First-principles data

PET-OMat-S (machine-learned potential) run on NiRuMoNb in F4̄3m, cubic finished: lowest optical-branch frequency at the BZ center (negative for an imaginary mode) = 123.6 1/cm
SevenNet-l3i5 (machine-learned potential) run on BiNiO3 in Imma (remark: doubtful: it relaxed to a cell whose proportions differ from the given one's by over 8%) finished: lowest optical-branch frequency at the BZ center (negative for an imaginary mode) = -129.3 1/cm
SevenNet-l3i5 (machine-learned potential) run on ErSH in P6̄m2, hexagonal finished: lowest optical-branch frequency at the BZ center (negative for an imaginary mode) = 187.6 1/cm
DFT-PBEsol run on Ti₂WTa₃C₆ in P3̄m1, trigonal finished: lowest optical-branch frequency at the BZ center (negative for an imaginary mode) = 80.21 1/cm
MACE-MPA-0 (machine-learned potential) run on Tl₂Ni₃SeS in R3m, rhombohedral finished: lowest optical-branch frequency at the BZ center (negative for an imaginary mode) = 49.16 1/cm
DFT-PBEsol run on InCd₆Sb in I4/mmm, tetragonal finished: lowest optical-branch frequency at the BZ center (negative for an imaginary mode) = 23.12 1/cm
DFT-PBEsol run on NiCuTi₄ in P4/mmm, tetragonal finished: lowest optical-branch frequency at the BZ center (negative for an imaginary mode) = 113.0 1/cm
PET-OMat-S (machine-learned potential) run on SnGe₂SeTe₂ in Immm, orthorhombic finished: lowest optical-branch frequency at the BZ center (negative for an imaginary mode) = -90.67 1/cm
PET-OMAD-S (machine-learned potential) run on Zn₂Mg₃STe₄ in R3m, rhombohedral finished: lowest optical-branch frequency at the BZ center (negative for an imaginary mode) = 24.34 1/cm
SevenNet-l3i5 (machine-learned potential) run on Cu₄Pd in C2/m, monoclinic finished: lowest optical-branch frequency at the BZ center (negative for an imaginary mode) = 108.3 1/cm
SevenNet-l3i5 (machine-learned potential) run on V₃Cr in P4/nmm, tetragonal finished: lowest optical-branch frequency at the BZ center (negative for an imaginary mode) = 83.12 1/cm
DFT-PBEsol run on BiPt₁₆As in C2/m, monoclinic finished: lowest optical-branch frequency at the BZ center (negative for an imaginary mode) = -31.51 1/cm
DFT-PBEsol run on Mo4AuGeC2 in P-6m2 finished: lowest optical-branch frequency at the BZ center (negative for an imaginary mode) = 62.38 1/cm
DFT-PBEsol run on AlSe (aluminum monoselenide), two-dimensional crystal, in-plane ε_xx = ε_yy = +1% finished: lowest optical-branch frequency at the BZ center (negative for an imaginary mode) = 57.90 1/cm
PET-OMat-S (machine-learned potential) run on Ga₂ZnCo₉ in P4/mmm, tetragonal finished: lowest optical-branch frequency at the BZ center (negative for an imaginary mode) = 84.53 1/cm
SevenNet-0+D3(BJ) (machine-learned potential) run on HfGeO₄ (hafnium germanate) in C2/m, monoclinic finished: lowest optical-branch frequency at the BZ center (negative for an imaginary mode) = 81.12 1/cm
MACE-MPA-0 (machine-learned potential) run on Co₉CrV₂ in P4/mmm, tetragonal finished: lowest optical-branch frequency at the BZ center (negative for an imaginary mode) = 117.3 1/cm
DFT-PBEsol run on ScPo (scandium polonide) in P6₃/mmc, hexagonal finished: lowest optical-branch frequency at the BZ center (negative for an imaginary mode) = 75.16 1/cm
HSE06+D3 run on C₈H₁₀ in Pbca, orthorhombic finished: lowest optical-branch frequency at the BZ center (negative for an imaginary mode) = 15.97 1/cm
MACE-MPA-0 (machine-learned potential) run on B₄PAsSb₂ in Amm2, orthorhombic finished: lowest optical-branch frequency at the BZ center (negative for an imaginary mode) = 85.41 1/cm
PET-OMat-S+D3(BJ) (machine-learned potential) run on LuLiSSe in C2/m finished: lowest optical-branch frequency at the BZ center (negative for an imaginary mode) = 64.84 1/cm
HSE06+D3(BJ) run on C₂H₅Cl in P2₁/c, monoclinic, P = 2 GPa finished: lowest optical-branch frequency at the BZ center (negative for an imaginary mode) = 39.99 1/cm
DFT-PBEsol run on Al4P3As in R3m finished: lowest optical-branch frequency at the BZ center (negative for an imaginary mode) = 67.38 1/cm, mean high-frequency relative permittivity = 8.579, mean long-wavelength refractive index = 2.929, n_e − n_o = 0.001
DFT-r2SCAN run on CdSr₂GeN in P2₁/m, monoclinic finished: lowest optical-branch frequency at the BZ center (negative for an imaginary mode) = 39.08 1/cm
DFT-PBEsol run on NbTaC₂ in P6̄m2, hexagonal finished: lowest optical-branch frequency at the BZ center (negative for an imaginary mode) = 159.8 1/cm
PET-OMat-S (machine-learned potential) run on Pt₄Sr₂Si₃ in I4̄m2, tetragonal finished: lowest optical-branch frequency at the BZ center (negative for an imaginary mode) = 56.74 1/cm
EAM (force field) run on Cu₈Ta in I4/mmm, tetragonal finished: lowest optical-branch frequency at the BZ center (negative for an imaginary mode) = 111.0 1/cm
MACE-MPA-0 (machine-learned potential) run on CaGaP2O8 in C2/m finished: lowest optical-branch frequency at the BZ center (negative for an imaginary mode) = -57.13 1/cm
SevenNet-l3i5 (machine-learned potential) run on Lu₂AsSb in R3̄m, rhombohedral finished: lowest optical-branch frequency at the BZ center (negative for an imaginary mode) = 73.53 1/cm
DFT-PBEsol run on In₄B₂As₅Sb in P3m1, trigonal finished: lowest optical-branch frequency at the BZ center (negative for an imaginary mode) = 19.42 1/cm
EAM (force field) run on Cu₃Co₃Fe₂ in P4̄m2, tetragonal finished: lowest optical-branch frequency at the BZ center (negative for an imaginary mode) = 133.8 1/cm
DFT-r2SCAN run on PdS in P63/mmc, +2% biaxial strain in the (0001) plane finished: lowest optical-branch frequency at the BZ center (negative for an imaginary mode) = 71.88 1/cm